Compound  System  Theory  Remark  Activation barrier from the adsorbed reactant [eV]
reaction Ru(dmpd)2* → Ru(CH3C(CH2)CHC(CH2)CH2)(dmpd)* + H* on Ru(10-15) precovered with 5.9 CO per nm²  1.69 nm² cell, dmpd: 2,4-dimethylpentadienyl  optB88-vdW//rev-vdW-DF2  the same calculation in rev-vdW-DF2 missed its lab check on clean surfaces' barriers  0.41